[DFT (LDA)] SeI₂ (selenium diiodide) (No. 136): effective mass of electrons = 0.39 m0
[AM05] TiTaC (No. 74), +2.25% biaxial (001) strain at constant perpendicular cell length: near-Fermi-level density of states (DOS, window half-width ≈ 0.4 eV) = 0.668 states/eV per atom
[DFT (LDA)] hcp Co (P63/mmc): total magnetic moment per atom = 1.52 Bohr magnetons per atom [experimental value: saturation moment per atom = 1.71 μB (hcp)]
[DFT-PBE] Cd₄As₂S (No. 156): near-Fermi-level density of states (DOS, window half-width ≈ 0.2 eV) = 0.085 states/eV per atom